tin substituting for indium together with added hydrogen near the amorphous HfO2/amorphous In3GaZn2O8 interface, distance from interface 1 into the amorphous In3GaZn2O8: 1.5 Å
functional: HISS
remark: one site in one model; not checked against measurements
detachment energy of hydrogen as a free atom, with the charge state staying at +1: 2.50 eV
energy required to remove the H atom to a free atom, with the Fermi level at the VBM of amorphous In3GaZn2O8: 5.74 eV
E_b(H) at E_F = midgap of a-In3GaZn2O8 (vs. free H atom, E_b > 0 means bound): 4.15 eV
energy released on binding a free H atom, with the Fermi level at the conduction-band minimum of amorphous In3GaZn2O8: 2.90 eV